Compound	Case	Functional	Remark	Bader atomic charge q(In) in the electronic ground state [e]	net Bader charge of the core-ionized indium atom, core-hole charge included [e]	Highest minus lowest initial-state In 3d5/2 core-level shift (CLS) among like atoms [eV]
hydroxylated cubic bixbyite In2O3(111) (3.4 bridging OH/nm²)	surface In atom (bonded to 5 O, and to F of the adsorbate; 1.4 Å below the adsorbate-free surface's top heavy atom; one of 2 alike) beside the adsorbed product of the step O-H* + WF6 → O-WF5* + HF, 0.56 nm⁻² coverage	r²SCAN on r²SCAN+rVV10 geometries	the product may have lower forms	1.95	2.39	0.12